Calculated properties

formula	space group	observed	method	result
SrCaRh2Ge2	P4mm	-	r²SCAN	interband imaginary permittivity ε″ at 0.5 eV 20; interband imaginary permittivity ε″ at 0.75 eV 20; interband imaginary permittivity ε″ at 1 eV 20; interband imaginary permittivity ε″ at 1.25 eV 17; interband imaginary permittivity ε″ at 1.5 eV 15; interband imaginary permittivity ε″ at 2 eV 17
SnSbTe3	P21/m	-	r2SCAN+rVV10	CIE 1976 lightness 80; CIE a* -1; CIELAB b* (+ yellow, − blue) -6; CIELAB chroma C* 6
RbGa₃I₄	Cmmm	-	r2SCAN+rVV10	mean Bader charge on rubidium atoms 0.80 e; mean Bader charge on gallium atoms 0.57 e; mean Bader charge on iodine atoms -0.62 e
As₂S₅	C2/c	As2S5 (amorphous): optical gap = 2.2 eV (optical absorption edge)	HSE	computed energy band gap 2.2 eV
Cr3Ni7	C2/m	-	r²SCAN	net spin moment 0.0 Bohr magnetons per atom
BaSe₂O₅	C2/c	-	r2SCAN+rVV10	intralayer electron effective mass 2.0 m_0; electron DOS effective mass 2.6 m_0; N_c at 300 K 1.1e+20 cm^-3; splitting between the lowest and second-lowest conduction bands 0.56 eV; hole effective mass m_h* 1.5 m_0; in-plane effective mass of holes 3.9 m_0
MnCoSi	P6̄2m	-	r²SCAN	interband imaginary permittivity ε″ at 0.5 eV 19; interband imaginary permittivity ε″ at 0.75 eV 18; interband imaginary permittivity ε″ at 1 eV 21; interband imaginary permittivity ε″ at 1.25 eV 28; interband imaginary permittivity ε″ at 1.5 eV 23; interband imaginary permittivity ε″ at 2 eV 25
CsNiO₂	C2/c	-	r2SCAN+U	heat of formation -1.2 eV atom⁻¹
Cs₄AuSF	I4mm	-	r2SCAN+rVV10	electron effective mass 0.83 m_0
Ac2VN3	C2/c	-	r²SCAN	heat of formation -1.3 eV atom⁻¹
CaLaIr₄Ga₄	P4/mmm	-	r²SCAN	Ir–Ga nearest-neighbor distance 2.46 Å; Ca–Ir nearest-neighbor distance 3.29 Å; La–Ga nearest-neighbor distance 3.31 Å
Ag5AuSn	C2/c	-	r²SCAN	computed band gap including spin-orbit coupling 0.00 eV